## Pt3In (I4/mmm, no. 139)
phonons alone in r2SCAN, at 300 K results
mean free path of electrons at 300 K in r2SCAN: 6.9 nm

## LaSiH (Cmcm, no. 63)
phonons alone in r2SCAN, at 300 K results
mean free path of electrons at 300 K in r2SCAN: 12.8 nm

## YScTe2 (P-3m1, no. 164)
phonons alone in r2SCAN, at 300 K results
mean free path of electrons at 300 K in r2SCAN: 4.9 nm

## Lu2IrPd (Fm-3m, no. 225)
phonons alone in r2SCAN, at 300 K results
mean free path of electrons at 300 K in r2SCAN: 20.6 nm

## Ti2TaB4 (Pmm2, no. 25)
phonons alone in r2SCAN, at 300 K results
mean free path of electrons at 300 K in r2SCAN: 18.3 nm

## SbTe2 (P-3m1, no. 164)
phonons alone in r2SCAN, at 300 K results
mean free path of electrons at 300 K in r2SCAN: 4.2 nm

## LaCoNiAl5 (Imm2, no. 44)
phonons alone in r2SCAN, at 300 K results
mean free path of electrons at 300 K in r2SCAN: 11.1 nm

## Li2Pt2B (Pbam, no. 55)
phonons alone in r2SCAN, at 300 K results
mean free path of electrons at 300 K in r2SCAN: 17.0 nm

## NaCu2Si (R-3m, no. 166)
phonons alone in r2SCAN, at 300 K results
mean free path of electrons at 300 K in r2SCAN: 12.0 nm

## AuCu3-type LaBi3
phonons alone in r2SCAN, at 300 K results
mean free path of electrons at 300 K in r2SCAN: 3.8 nm

## TiNbB4 (P6/mmm, no. 191)
phonons alone in r2SCAN, at 300 K results
mean free path of electrons at 300 K in r2SCAN: 16.0 nm

## AuTl2 (I4/mcm, no. 140)
phonons alone in r2SCAN, at 300 K results
mean free path of electrons at 300 K in r2SCAN: 4.1 nm

## Pd2Hg (Immm, no. 71)
phonons alone in r2SCAN, at 300 K results
mean free path of electrons at 300 K in r2SCAN: 37.1 nm

## LiMgPdZn (F-43m, no. 216)
phonons alone in r2SCAN, at 300 K results
mean free path of electrons at 300 K in r2SCAN: 13.9 nm

## CaIrAs (P213, no. 198)
phonons alone in r2SCAN, at 300 K results
mean free path of electrons at 300 K in r2SCAN: 8.6 nm

## B2 YbCd
phonons alone in r2SCAN, at 300 K results
mean free path of electrons at 300 K in r2SCAN: 11.3 nm

## PtAl5 (I4/mcm, no. 140)
phonons alone in r2SCAN, at 300 K results
mean free path of electrons at 300 K in r2SCAN: 13.6 nm

## CrB-type VB (Cmcm, no. 63)
phonons alone in r2SCAN, at 300 K results
mean free path of electrons at 300 K in r2SCAN: 14.7 nm

## anti-CdI2-type Ti2O (P-3m1)
phonons alone in r2SCAN, at 300 K results
mean free path of electrons at 300 K in r2SCAN: 8.4 nm

## LaTiSi3 (P63/mmc)
phonons alone in r2SCAN, at 300 K results
mean free path of electrons at 300 K in r2SCAN: 13.5 nm

## IrPtCuBe (P4/nmm, no. 129)
phonons alone in r2SCAN, at 300 K results
mean free path of electrons at 300 K in r2SCAN: 7.9 nm

## Li2RhH2 (I4/mmm, no. 139)
phonons alone in r2SCAN, at 300 K results
mean free path of electrons at 300 K in r2SCAN: 16.8 nm

## ZrCu2P2 (P-3m1, no. 164)
phonons alone in r2SCAN, at 300 K results
mean free path of electrons at 300 K in r2SCAN: 20.1 nm

## CaRu2P2 (I4/mmm, no. 139)
phonons alone in r2SCAN, at 300 K results
mean free path of electrons at 300 K in r2SCAN: 9.9 nm

## CaLa2Si2Te2 (R-3m, no. 166)
phonons alone in r2SCAN, at 300 K results
mean free path of electrons at 300 K in r2SCAN: 5.6 nm

## rock-salt NbC
phonons alone in r2SCAN, at 300 K results
mean free path of electrons at 300 K in r2SCAN: 3.2 nm

## KCu2Te2 (I4/mmm, no. 139)
phonons alone in r2SCAN, at 300 K results
mean free path of electrons at 300 K in r2SCAN: 8.1 nm

## Na4IrGe (P4/nmm, no. 129)
phonons alone in r2SCAN, at 300 K results
mean free path of electrons at 300 K in r2SCAN: 22.0 nm

## ScPd3Ag (Cmmm, no. 65)
phonons alone in r2SCAN, at 300 K results
mean free path of electrons at 300 K in r2SCAN: 29.3 nm

## NbMo2Ge (P42/mmc)
phonons alone in r2SCAN, at 300 K results
mean free path of electrons at 300 K in r2SCAN: 5.8 nm

## LaRu2Si2 (I4/mmm, no. 139)
phonons alone in r2SCAN, at 300 K results
mean free path of electrons at 300 K in r2SCAN: 10.5 nm

## NiCuZn (I4mm, no. 107)
phonons alone in r2SCAN, at 300 K results
mean free path of electrons at 300 K in r2SCAN: 25.0 nm